Computed values

Within DFT-PBE, K4AgAuBi2 in C2/m (-1% biaxial strain in the (100) plane) is found to have a hole effective mass (harmonic mean over directions) of 1.175 m₀, an elastic strain energy of 0.622 meV per atom and an average in-plane normal stress (+ tensile, − compressive) of -0.235 GPa.